First-principles data

BiAsO4 in I41/a; r2SCAN; electronic part of the relative permittivity at the r²SCAN level: 4.98
LaPdAuInSb in P4/nmm; r2SCAN; magnetic moment per atom: 0.00 Bohr magnetons per atom
NaLiBe2F6 in C2/c; PBE; volume: 10.5 Å³ per atom
MnIr2 in Pnma; r2SCAN; maximum atomic magnetic moment μ_max: 3.43 μ_B; volume magnetization μ0M: 0.00 T; absolute spin polarisation at the Fermi level: 0.0 %; energy of the lowest non-ferromagnetic order relative to the ferromagnetic state: -165.9 meV per magnetic atom
CsCrCl2F in P3121; r2SCAN; E_f: -2.09 eV/atom
double perovskite Ba2MgReO6; r2SCAN; calculated density: 7.31 g/cc; energy above the convex hull of competing phases: -51 meV per atom; cohesive energy (E_coh): 5.72 eV/atom
La(OH)3·H2O in Cm; r²SCAN+D4; E_f: -1.74 eV/atom
CsNaTe in P63/mmc; r2SCAN; calculated bandgap: 2.41 eV